{"formula": "the gas-phase dissociation SnCl2(NH2)2 → SnCl2(NH2) + NH2", "xc": "ωB97M-V//ωB97X-D3(BJ)", "remark": "not checked against measurements", "dissociation energy at 0 K [eV]": 3.05}
{"formula": "the reaction cyclo[CH(SiI3)CHCHCHCH]* → (Cp)* + SiI3* on Si-terminated tetragonal MoSi2(112)", "xc": "r2SCAN+rVV10//rev-vdW-DF2", "remark": "the same calculation in rev-vdW-DF2 missed its lab check", "activation barrier relative to the adsorbed reactant [eV]": 1.46, "energy of the activated complex relative to the reactant in the gas phase [eV]": -0.77}
{"formula": "decomposition of chemisorbed or physisorbed CH3N(CH2)CH2CHN(CH3)CH3 to surface-bound CH3N(CH2)CH2CHN(CH2)CH3 and H on Co/Si-terminated CoSi(100)", "xc": "optB88-vdW//rev-vdW-DF2", "remark": "the same calculation in rev-vdW-DF2 missed its lab check", "activation barrier relative to the adsorbed reactant [eV]": 0.85}
{"formula": "Hf0.5Zr0.5O2:Ce (Pca2₁, Ce on 12.5% of cation sites)", "case": "fully relaxed, one Hf14Zr14Ce4O64 SQS, uniform shift-across (SA) switching path through Pbcm, O passing through the cation planes", "xc": "DFT (r2SCAN)", "remark": "not checked against measurements", "ferroelectric switching barrier [meV per formula unit]": 157.0, "E_reversed − E_initial (dopants fixed in place) [meV per formula unit]": 0.1, "ferroelectric polarization Ps along c, half of the total reversal 2P_s [μC/cm2]": 72.1}